DFT results

Formula  Space group  Method  Electrical resistivity at 300 K [μΩ·cm]  measured
Mg2Si2Y  I4/mmm  GGA-PBEsol  18  -
AsCV2 MAX phase  -  r²SCAN  30  resistivity = 64 μΩ cm (211 MAX phase, 300 K)
Ru2Sc3Si  P4/mmm  r²SCAN  9  -
Ge3IrSr  I4mm  GGA-PBEsol  25  -